Computed values

PBEsol predicts that Co substituting for Ni in Y2NiAl4Si2 [C2/m] (1 in 4) has a substitution energy of -0.18 eV.
r2SCAN+D3(BJ) predicts that Al substituting for Ga in LiZn2GaSe4 [I-42m] (1 in 4) has a substitution energy of -0.78 eV.
vdW-DF-C09 gives Co substituting for Ti in TiS3 [P21/m] (1 in 8) (remark: doubtful: it includes the strain energy of another functional's geometry) a substitution energy of 4.80 eV.
r2SCAN gives Ta_{Ti} in orthorhombic calcium titanate [Pnma] (substituted fraction x = 1/8) a substitution energy of 0.84 eV.
r2SCAN+SOC predicts that Ta_{Zr} in tetragonal ZrTiIr2Co2Zn2 [P-4m2] (substituted fraction x = 1/4) (remark: doubtful: it includes the strain energy of another functional's geometry) has a substitution energy of 0.30 eV.
PBEsol predicts that a vanadium-on-Ti substitution in tetragonal TiPd6In [P4/mmm] (substituted fraction x = 1/4) has a substitution energy of 1.63 eV.
PBEsol predicts that Co substituting for Rh in Sr3Au2Rh2Ge4 [C2/m] (1 in 6) has a substitution energy of 1.08 eV.
HSE06 gives Au_{Fe} in tetragonal WFeCo2 [P4/mmm] (substituted fraction x = 1/8) a substitution energy of 0.95 eV.
MACE-MPA-0 (machine-learned potential) gives In_{Si} in Mn5Si3-type pentaniobium trisilicide (substituted fraction x = 1/12) a substitution energy of 2.48 eV.
PBEsol gives Al_{Ga} in tetragonal ZrNbGa [I4/mmm] (substituted fraction x = 1/10) a substitution energy of 0.57 eV.
PBEsol gives K substituting for Bi in Bi2Si3O9 [P63/m] (1 in 4) a substitution energy of 1.94 eV.
MACE-MPA-0 (machine-learned potential) gives Mo_{Zn} in cubic zinc telluride (ZnTe) [F-43m] (substituted fraction x = 1/16) a substitution energy of 3.11 eV.
HSE06 predicts that N substituting for O (next to 1 Mo, 1 Ti and 1 V) in V2TiMoO8 [Immm] (1 in 24) (remark: doubtful: it includes the strain energy of another functional's geometry) has a substitution energy of 3.04 eV.
r2SCAN gives Al_{As} in hexagonal CeNiAs [P-6m2] (substituted fraction x = 1/8) (remark: doubtful: it includes the strain energy of another functional's geometry) a substitution energy of 2.42 eV.
AM05 gives P substituting for As in zinc-blende InAs [F-43m] (1 in 16) (remark: doubtful: it includes the strain energy of another functional's geometry) a substitution energy of 0.11 eV.
r2SCAN predicts that S_{As} (site 4 of 6) in trigonal InAl4BAs6 [P3m1] (substituted fraction x = 1/24) (remark: doubtful) has a substitution energy of 0.22 eV.
HSE06 gives Nb substituting for Ti (site 3 of 4) in HfTi4C2N3 [R3m] (1 in 16) a substitution energy of 1.06 eV.
HSE06 gives Ga_{Sn} (next to 6 Ag and 6 Sn) in orthorhombic Au2Ag7Sn3 [Amm2] (substituted fraction x = 1/9) (remark: doubtful) a substitution energy of -0.41 eV.
SevenNet-0 (machine-learned potential) gives F_{O} (next to 1 Rh) in trigonal Ba3CaRh2O9 [P-3m1] (substituted fraction x = 1/18) a substitution energy of -2.42 eV.
PET-OMAD-S (machine-learned potential) predicts that Sn_{Ga} in trigonal Nb10Ga6C [P-31m] (substituted fraction x = 1/12) has a substitution energy of 0.58 eV.
MACE-MPA-0 (machine-learned potential) gives Ag_{Ni} in tetragonal Pt2NiZn [P4/mmm] (substituted fraction x = 1/8) a substitution energy of 0.44 eV.
r2SCAN+SOC gives Cd_{Zn} in orthorhombic Sr2ZnS3 [Pnma] (substituted fraction x = 1/8) (remark: doubtful: it includes the strain energy of another functional's geometry) a substitution energy of 0.52 eV.
PBEsol gives Ni substituting for Al (4-fold site) in Sr2Pt4Al3Si [C222] (1 in 9) (remark: doubtful) a substitution energy of 1.27 eV.
vdW-DF-C09 predicts that Ca substituting for Mg in SrMg2AuGa [I4mm] (1 in 10) (remark: doubtful: it includes the strain energy of another functional's geometry) has a substitution energy of 0.13 eV.